First-principles data

formula & symmetry & system & method & remark & mean atomic volume [Å^3/atom] \\
\hline
trigonal SrCr$_{2}$Sb$_{2}$ & #164 & - & PET-OMat-S (machine-learned potential) & - & 28.2 \\
orthorhombic Mo$_{5}$Ru$_{3}$ & #65 & - & PET-OMat-S (machine-learned potential) & - & 15.2 \\
hexagonal AgAuAl$_{2}$O$_{4}$ & #187 & at 10 gigapascals & PBEsol & - & 10.5 \\
monoclinic BaSrMgP$_{2}$ & #8 & - & r²SCAN+D4 & - & 28.6 \\
tetragonal AgPN$_{2}$ & #122 & at 4 gigapascals & LDA & - & 10.5 \\
tetragonal ZrTi$_{2}$Ru & #123 & - & PBEsol & - & 16.6 \\
cubic Sr$_{2}$RuAlO$_{6}$ & #225 & biaxially strained by +1.5% in the (001) plane & PBEsol & not the ground state & 11.5 \\
tetragonal Ca$_{2}$ZnAuN & #123 & - & OFR2 & - & 18.6 \\
monoclinic ZnPd$_{2}$Si$_{2}$ & #12 & - & r²SCAN+SOC & - & 16.0 \\
tetragonal ordered Zr$_{2}$Ge$_{0.5}$Si$_{0.5}$ & #97 & - & MACE-MPA-0 (machine-learned potential) & - & 19.8 \\
inverse Heusler Mn$_{2}$RuSn & #216 & - & HSE06 & - & 16.0 \\
PtAu5 & C2/m & at 12 GPa & EAM (force field) & - & 16.6 \\
hexagonal boron antimonide & #186 & - & r2SCAN & - & 18.0 \\
trigonal RhPt$_{2}$Sn$_{2}$ & #164 & - & PBEsol & - & 18.8 \\
tetragonal TaNb$_{2}$Mo$_{3}$ & #123 & - & TPSS & - & 16.6 \\
monoclinic Hg$_{2}$Zn$_{2}$STe$_{3}$ & #6 & at 2 gigapascals & r2SCAN & - & 28.3 \\